When the reaction O-H* + HfCp2Cl2 → O-Hf(C5H5)2Cl* + HCl (HfCp2Cl2 = dichlorobis(cyclopentadienyl)hafnium) at a full inhibitor layer of (dimethylamino)trimethylsilane (bound by SiMe3(NMe2) + H* → SiC3H9* + C2H7N; 2.5 per nm²), less one molecule per cell, on amorphous HfO<sub>2</sub> surface with an OH density of 6.7 nm⁻² (1.19 nm² periodic slab model) is calculated with rev-vdW-DF2//r²SCAN+rVV10 (remark: not checked against measurements; from a constrained structure, not a true saddle; one patch of a glass that a learned potential made), the transition-state energy referenced to the reactants at infinite separation is 0.70 eV, the barrier height measured from the adsorbed state is 1.64 eV and the TS energy on the inhibited surface relative to that on the uninhibited surface, each at its best site is 1.04 eV. We ran HSE06 on r²SCAN+rVV10 geometries on a polar o-phase (Pca21) Hf<sub>0.5</sub>Zr<sub>0.5</sub>O<sub>2</sub> (001) film with 3 layers of metal ions and vacuum on both sides (polar c axis, layer-by-layer Hf/Zr ordering, coverage of 2 H<sub>2</sub>O on each face with 1 H⁺ relocated from the positive to the negative face, both per 26 Å²) (remark: this method missed its lab check; sensitive to the arrangement of H; the k-mesh can miss a band edge) and found that its IP (bulk VBM, P⁺ surface) is 6.90 eV and its depth of the bulk valence band maximum below the vacuum level of the negative polar face is 6.39 eV. When Ba [Fm-3m] is calculated with PBEsol (remark: the lattice has imaginary phonons at 295 K in one or more functionals), the cell length a is 6.161 Å. When non-crystalline Ru<sub>80</sub>O<sub>20</sub> (structure obtained by quenching the liquid) is calculated with r²SCAN on PBEsol geometries (remark: a learned potential made the glass), the DOS at E<sub>F</sub> is 0.82 states/(eV atom). We ran HSE06 on the N<sub>C</sub>-Si<sub>C</sub> complex in cubic diamond (carbon) (lowest formation energy configuration for each q) and found that its relaxation volume of the defect with charge +1, electron chemical potential at the VBM is 8.2 Å3, its relaxation volume at charge +1, Fermi level at the bottom of the conduction band is 9.1 Å3, its slope of defect formation energy vs. (001) biaxial tensile strain, charge state +1, Fermi level at VBM is -425 meV/%, its lowest slope of formation energy vs. tensile strain among defect orientations, uniaxial stress along [110], charge +1, Fermi level at the valence band maximum is -221 meV/% and its upper limit over orientations of the formation energy vs. tensile strain slope, uniaxial stress along [110], charge +1, Fermi energy at the valence band edge is -200 meV/%. We ran RPBE on O at the coincidence interface of Cu(111) with O-terminated α-quartz SiO2(0001) (area per solute 0.66 nm², supercell with 4:1 surface cells, rotation angle 0°, in-plane strains in SiO<sub>2</sub> of 2.8% and 2.8%) (remark: not checked against measurements; an idealized interface, with no sites tried inside the SiO2) and found that its energy change on moving the solute from an interstitial site in bulk Cu to the most stable segregation site is -1.03 eV. When the aqueous cleavage of the Si-O bond of SiF3-OSi(OH)3 (a cluster model of SiO2) by water (helped by H2SO4) (3 further explicit waters, etchant at 1 mol/L, its parts already together, associative path) is calculated with ωB97M-V/SMD//B3LYP-D4 (remark: this method missed its lab check; no saddle was found, so a constrained structure stands in for it), the ΔG<sub>TS1</sub> relative to the sum of the isolated reactants (Si–O bond making, T = 25 °C) is 25.6 kJ/mol. When a C atom (bonded to 3 C, and to Ru of the surface) of intact adsorbed Pt(MeCp)Me3 on pristine RuAl(110) (θ = 1.00 nm⁻²) is calculated with RPBE ΔSCF on r²SCAN+rVV10 geometries (remark: not checked against measurements; partly dissociated, with a bond stretched by over 18%; at best metastable, as a reacted form is lower), the core-level C 1s binding-energy shift (relative to C bonded to 3 C and Pt in gaseous Pt(MeCp)Me3, after adding the adsorbate-free surface's work function) is -1.66 eV.